1. CrWB$_{2}$ in Amm2, +1.2% biaxial strain in the (100) plane: PET-OMat-S (machine-learned potential) energy relative to the unstrained structure 4.403 meV per atom, ⟨σ$_{∥}$⟩ (tension positive) 6.223 GPa